BaPdN (P42/mmc), C substituting for N, 1 in 8 by PBEsol => electronic DOS in a window of about ±0.4 eV centered on the Fermi energy 0.395 states/eV per atom
Ba₂CaUO₆ (P2₁/c) by HSE06 => formation energy per atom -3.26 eV atom⁻¹; vs experiment: Ba2CaUO6 (perovskite type): formation enthalpy = -3295.8 kJ/mol, or -3.4159 eV/atom (298.15 K, solution calorimetry)
ordered Hf₁.₅Ti₀.₅Pd (110) (P4mm), 9.1 Å film by HSEsol => E_vac − E_F 3.89 eV
V₂PdAgS₄ (P3̄m1) by optB88-vdW => electronic DOS in a window of about ±0.4 eV centered on the Fermi energy 0.443 states/eV per atom